Computed values

Ni₂SiGe (space group Pmc2₁), -1.5% [010] uniaxial strain by PBE => density of electronic states g(E) within roughly 0.2 eV on either side of the Fermi level 0.289 states/eV per atom, E_strain 1.104 meV per atom, uniaxial stress σ (positive in tension) -1.833 GPa
A15 tantalum by revPBE => density of electronic states g(E) within roughly 0.2 eV on either side of the Fermi level 0.924 states/eV per atom, energy relative to bcc 19.37 meV per atom
Hf2Cu (space group Fd-3m) by optB88-vdW => density of electronic states g(E) within roughly 0.2 eV on either side of the Fermi level 0.828 states/eV per atom
ZnMn₂Te₃ (space group P3̄m1), ε = -1.5% along [0001], all other strain components zero by PBEsol => density of electronic states g(E) within roughly 0.2 eV on either side of the Fermi level 0.511 states/eV per atom, degree of spin polarisation around EF -4.87 %, max. atomic spin moment ms 3.630 μB